{"formula": "Hf8C5N3", "sg": "R-3m", "case": "(10-11) surface, ending in half a plane of Hf over C2N2", "xc": "r2SCAN", "work function φ [eV]": 3.71}